Simulation summary

gas-phase reaction Ag(NEtMe) → Ag + NEtMe by PBE0-D3(BJ) -> d(Ag-N) to the leaving ligand in the reactant 2.069 Å, total Wiberg-Mayer bond order to the leaving ligand 0.76, k_rel (relaxed force constant) of the bond undergoing dissociation 163 N/m, net Bader charge on the leaving group in the reactant -0.39 e, bond snapping energy (electronic, unrelaxed fragments) 113 kJ mol⁻¹
gas-phase reaction Ag(NEt2) → Ag + NEt2 by PBE0-D3(BJ) -> d(Ag-N) to the leaving ligand in the reactant 2.076 Å, total Wiberg-Mayer bond order to the leaving ligand 0.74, k_rel (relaxed force constant) of the bond undergoing dissociation 159 N/m, net Bader charge on the leaving group in the reactant -0.39 e, bond snapping energy (electronic, unrelaxed fragments) 119 kJ mol⁻¹